Ta on Hf's site next to interstitial N in monoclinic HfO2 (P21/c) (charge +1, spin 1/2, about C1 symmetry, nucleus: O with 2 Hf at 2.07 Å and 1 Ta at 2.09 Å, 2.61 Å from the atom with the most spin) was studied in PBEsol on HSE06 geometries (remark: this charge is never the stable one), where its ¹⁷O isotropic hyperfine coupling constant equals -6.56 MHz, its anisotropic ¹⁷O hyperfine coupling constant b (A∥ = a + 2b) equals -5.40 MHz and its Voronoi atomic spin population ρ equals 0.033 electrons.